1. HfSnO4 (P2_1/m), (0 1 0) surface, 7.0-Å-thick slab: PBEsol electron affinity χ 4.45 eV